Pt4GeSi3 (Pm), +1% uniaxial strain along [010] by PBEsol -> lattice constant a 5.604 Å, lattice constant b 3.659 Å, lattice constant c 5.950 Å, density 12.76 g/cm³, mean distance to the nearest neighbour 2.429 Å, shortest distance from Pt to its first shell of neighbours 2.404 Å
Ga2Al2GeO8 (C2/m), +1% uniaxial strain along [001] by PBEsol -> lattice constant a 11.90 Å, lattice constant b 2.945 Å, lattice constant c 9.380 Å, density 4.879 g/cm³, mean distance to the nearest neighbour 1.847 Å, shortest distance from Ga to its first shell of neighbours 1.819 Å